[vdW-DF-cx] Ti2NbN3 (I4/mmm, tetragonal), Bi substituting for Nb (Bi_Nb), on 1 of 5 sublattice sites (remark: doubtful: it includes the strain energy of another functional's geometry): substitution energy = 7.78 eV
[MACE-MPA-0 (machine-learned potential)] ordered AlSe0.625S0.375 (Pm, monoclinic), Cd substituting for Al (Cd_Al) (site 7 of 8), on 1 of 16 sublattice sites (remark: doubtful: it includes the strain energy of another functional's geometry): substitution energy = 1.36 eV
[r²SCAN] MgScGaSnN4 (Pm, monoclinic), Si substituting for N (Si_N) (next to 1 Ga, 2 Mg and 1 Sn), (100) biaxial strain ε_∥ = +3.6% (ordered-cell indexing), 1 of 16 sublattice sites (remark: doubtful: it includes the strain energy of another functional's geometry): substitution energy = 4.34 eV
[PET-OMAD-S (machine-learned potential)] GeSi5 (P3m1, trigonal), Al substituting for Ge (Al_Ge) (site 2 of 2), on 1 of 6 sublattice sites: substitution energy = 0.77 eV
[GGA-PBE] ordered Sn0.375Si0.125Ge0.5 (P-43m, cubic), Sb substituting for Sn (Sb_Sn), on 1 of 12 sublattice sites (remark: doubtful: it includes the strain energy of another functional's geometry): substitution energy = 0.50 eV
[MACE-MPA-0 (machine-learned potential)] SnPtSSe3 (P3m1, trigonal), Sb substituting for S (Sb_S), on 1 of 4 sublattice sites (remark: doubtful: it includes the strain energy of another functional's geometry): substitution energy = 1.23 eV
[r²SCAN] BiFe2AlO6 (R3, rhombohedral), Ti substituting for Fe (Ti_Fe) (site 1 of 2), on 1 of 8 sublattice sites (remark: doubtful: it includes the strain energy of another functional's geometry): substitution energy = -4.38 eV
[PW91] CaCu2SnSe4 (I-4, tetragonal), Zn substituting for Cu (Zn_Cu) (site 1 of 2), on 1 of 8 sublattice sites (remark: doubtful: it includes the strain energy of another functional's geometry): substitution energy = -0.60 eV
[GGA-PBEsol] ordered IrIn1.25Ga0.75 (P-43m, cubic), Ge substituting for Ga (Ge_Ga), on 1 of 6 sublattice sites: substitution energy = 0.20 eV
[GGA-PBEsol] HfSn2SiO8 (Cmm2, orthorhombic), Ge substituting for Sn (Ge_Sn) (site 1 of 2), on 1 of 8 sublattice sites: substitution energy = 0.39 eV
[MACE-MPA-0+D3(BJ) (machine-learned potential)] Hf4Se7Te (Pm), P substituting for Se (site 4 of 7), 1 in 14: substitution energy = 1.70 eV
[DFT-LDA] Ge7Si5 (P3m1), B substituting for Si (site 4 of 5), 1 in 15 (remark: doubtful: it includes the strain energy of another functional's geometry): substitution energy = 0.80 eV
[GGA-PBE] ordered Si0.5Ge0.375Sn0.125 (R3m, rhombohedral), Mg substituting for Sn (Mg_Sn), on 1 of 4 sublattice sites: substitution energy = 0.73 eV
[GGA-PBEsol] TiAl (C2/m), V substituting for Ti, 1 in 18: substitution energy = 0.61 eV
[r²SCAN] zinc telluride, As substituting for Te (As_Te), on 1 of 16 sublattice sites: substitution energy = 1.22 eV
[DFT-LDA] beta-cristobalite silica (I-42d, tetragonal), Ga substituting for Si (Ga_Si), +1% (001) epitaxial strain, dopant fraction 1/8: substitution energy = 6.10 eV